[DFT-PBEsol] Ta3Ni2Si (Fd-3m), at 10 GPa: mean atomic volume = 13.6 Å³/atom
[PET-OMat-S (machine-learned potential)] IrCuAl3 (No. 156): mean atomic volume = 15.5 Å³/atom